Simulation summary

crystal  case  theory  remark  core-level Ga 2p binding-energy shift (relative to its element's mean in the defect-free film) [eV]
amorphous InGaZnO4 (cooled at 270 K/ps)  Ga atom (neighbours O at 1.83, 1.88 and 1.96 Å; H at 1.52 Å; nearest metal In at 3.08 Å; 1.52 Å from the defect) at an O vacancy holding two H (charge 0; as two H on metals; the missing O was bonded to 2 In and 1 Ga; nearest metals Ga at 1.8 Å, In at 2.3 Å, Zn at 2.8 Å, In at 2.9 Å and Zn at 3.5 Å)  LAK ΔSCF on r²SCAN geometries  not checked against measurements; a learned potential made the glass; includes a lasting rearrangement of the glass  -0.13